Compound, Space group, System, Method, Remark, Result
cerium iridium platinum silicide (Ce2IrPtSi2), Imm2, (1+1) SL, hybrid DFT (HSE06), -, formation enthalpy -1.2 eV per atom
AgAu, P4/nmm, 4 + 4 superlattice, DFT (LDA), -, computed band-gap energy 0.0 eV
Co-Ni-Ir compound CoNi4Ir7, Cmmm, -, MACE-MPA-0 (machine-learned potential), -, isotropic shear modulus μ (Hill approximation) 138.4 GPa; VRH Young's modulus 361.1 GPa; highest Gamma-point phonon wavenumber of the calculated cell 212.6 cm-1; Poisson's ratio (Voigt–Reuss–Hill average) 0.304; longitudinal wave speed c_L in a polycrystal 5.344 km s⁻¹; transverse elastic wave velocity in the polycrystal 2.834 km s⁻¹
Ti2Cu3, P4/nmm, -, DFT-PBEsol, -, net magnetization 0.1 μB/atom
Cr-Cu compound CrCu3, Pm-3m, -, DFT (LDA), not the ground state, net magnetization 1.0 μB/atom
strontium silver bismuth selenide (SrAgBiSe3), P2_1/m, -, PBEsol0, -, computed band-gap energy 2.2 eV
BAl2PSb2, Imm2, -, PET-OMat-S (machine-learned potential), -, formation enthalpy 0.1 eV per atom
Pd4Ag2ZnHg, Pmmm, 3 + 3 superlattice, HSE12s, -, density of states within about 0.4 eV of the Fermi energy 0.188 states/eV per atom
BaPdAgBiSb, P4/nmm, 1 + 1 superlattice, PET-MAD-S 1.6 (machine-learned potential), -, formation enthalpy -0.7 eV per atom
BiLi2SbSr2Te6, P-1, (2+2) SL, DFT-PBEsol, -, electron band mass 0.18 m0
bct In, -, -, DFT (LDA), -, density of states within about 0.4 eV of the Fermi energy 0.458 states/eV per atom
3R-NbS2, -, -, rVV10, -, average volume per atom 20 Å³/atom
Pt2Si, I4/mmm, -, hybrid DFT (HSE06), -, density of states within about 0.4 eV of the Fermi energy 0.212 states/eV per atom
AlGaS2Te, Imm2, (1+1) SL, DFT (LDA), -, strong-absorption onset (α = 10 μm⁻¹) 2.588 eV; optical reflectivity at a wavelength of 589 nm 27.93 %; optical constant n at 589 nm 3.239; optical constant k at λ = 589 nm 0.087; optical constant n at 193 nm 2.029; optical constant k at λ = 193 nm 2.020
Al3AsGa3N3P2, Pm, (1+1) SL, DFT-PBEsol, -, formation enthalpy -0.5 eV per atom
Pt-In-Pb compound Pt10InPb, Pmmm, -, DFT (r2SCAN), -, density of states within about 0.4 eV of the Fermi energy 0.802 states/eV per atom
Mg-Hf-Zr compound MgHfZr, P2/m, (1+1) SL, MS-B86bl, doubtful: it includes the strain energy of another functional's geometry, formation enthalpy 0.0 eV per atom
ordered Ga0.5Al0.25In0.25P0.25As0.75, Pm, (3+3) SL, r2SCANh, -, computed band-gap energy 1.4 eV
Ti-Mg-Ga compound TiMgGa, P6_3/mmc, -, DFT (LDA), -, density of states within about 0.4 eV of the Fermi energy 0.645 states/eV per atom
ordered GaTe0.5Se0.5, -, "2D slab, double layer, interlayer rotation 180°, Se at the Ga top site", rev-vdW-DF2, doubtful, E_vac − E_CBM 4.2 eV
Pt-Ag compound PtAg5, P4/mmm, -, PET-MAD-S 1.6 (machine-learned potential), -, formation enthalpy 0.0 eV per atom
Mn-Fe-Co compound Mn2FeCo, Amm2, (1+1) SL, DFT-PBEsol, -, formation enthalpy 0.0 eV per atom
Pt-Ru compound Pt5Ru, Cmmm, -, DFT (r2SCAN), -, formation enthalpy 0.0 eV per atom
WAs, Pnma, -, DFT-PBEsol, -, average volume per atom 16 Å³/atom